We ran PBEsol on the neutral N vacancy in InMn3N in Pm-3m (under nitrogen-rich conditions) and found that its formation energy is 2.9 eV. We ran r2SCAN+rVV10 on Na2O7Ti3 in P21/m and found that its magnetic moment is 0.0 μB/atom. We ran r2SCAN+rVV10 on ZnPt(CN)4 in P42/mcm and found that its calculated band gap is 4.4 eV. We ran r²SCAN on a L21 Pd2SnZr(110) slab and found that its work function is 4.1 eV. When Ag2In3Rb in Cmcm is calculated with r²SCAN, the bulk modulus is 41 GPa. When N4TaY3 in Cmmm is calculated with r²SCAN, the formation energy is -1.7 eV/atom. When double perovskite Ba2MnMoO6 is calculated with r²SCAN, the shear modulus is 67 GPa and the Young's modulus is 173 GPa. We ran r²SCAN on the (01-13) surface of AlSiCN in P3m1 (remark: may be polar) and found that its surface energy is 3.0 J/m2. We ran G0W0@r2SCAN on InS3Sc in Cmc21 (start: r²SCAN) and found that its least direct gap by G0W0 from r2SCAN is 3.21 eV and its excess of the least direct gap over the band gap by G0W0 from r2SCAN is 0.08 eV. When O32S8Te7V in P1 is calculated with r²SCAN (remark: the magnetic order is undecided), the magnetic moment is 0.0 μB/atom. We ran the study of a defect (r2SCAN, against HSE06's band edges) on a Co-on-Al substitution in Al3As4In in P-43m and found that its defect's formation energy in mid-gap, under the growth that favours it is 1.01 eV. We ran HSE06, on r2SCAN's cells on Ge3O8Si in P3221 and found that its HSE06 gap's slope with the logarithm of the volume is -1.90 eV and its HSE06 gap's slope with pressure is 45.8 meV per GPa. We ran r²SCAN on InMgY3 in Cmcm and found that its shear modulus is 31 GPa and its Young's modulus is 77 GPa. We ran HSE06 on AlIn7P8 in F-43m and found that its calculated band gap with spin-orbit coupling is 1.67 eV. We ran vdW-DF-cx on GeSc2Te4 in C2/m and found that its density is 5.53 g/cm³ and its energy above competing phases is 40 meV/atom. When a Be12Ta(001) slab in I4/mmm is calculated with r²SCAN, the surface energy is 2.6 J/m2.